Computed values

According to r2SCAN, Sc2TiAuO in P4/mmm has a mean Bader charge on scandium atoms of 1.55 e, a mean Bader charge on titanium atoms of 1.22 e, a mean Bader charge on gold atoms of -2.75 e and a mean Bader charge on oxygen atoms of -1.57 e.
According to r2SCAN, TbB12 in Fm-3m has a plasma frequency ωp of 5.36 eV, an RMS Fermi velocity of 10.9 ×10⁵ m/s and a product of electrical resistivity ρ and carrier mean free path λ of 18.6 ×10⁻¹⁶ Ω m².
At the r2SCAN+rVV10 level, KYTe2 in R-3m shows a mean Bader charge on potassium atoms of 0.79 e, a mean Bader charge on yttrium atoms of 1.89 e and a mean Bader charge on tellurium atoms of -1.34 e.
According to r2SCAN, FeRuSi2 in Pmma has a distance between the nearest iron and silicon atoms of 2.34 angstrom and a distance between the nearest ruthenium and silicon atoms of 2.46 angstrom.